Calculated properties

SevenNet-0+D3(BJ) (machine-learned potential) predicts that H12CuGeN2O6 [P-1] (remark: doubtful: it relaxed to a cell whose proportions differ from the given one's by over 8%) has a minimum optical phonon frequency ω_min at the Γ point (imaginary modes negative) of 100.8 1/cm.